First-principles data

Q: What does PBEsol, from the Fermi surface give for K₃Ni₂P₂ (No. 12)?
A: The mean plasma frequency is 1.71 eV.

Q: What does r2SCAN, from the Fermi surface give for Ti₂Rh₆B (No. 225)?
A: The mean plasma frequency is 4.57 eV.

Q: What does r2SCAN+rVV10, from the Fermi surface give for CaMg₅TlF (No. 129)?
A: The mean plasma frequency is 5.04 eV.

Q: What does r2SCAN, from the Fermi surface give for Nb₂CoGa₈ (No. 123)?
A: The mean plasma frequency is 4.83 eV.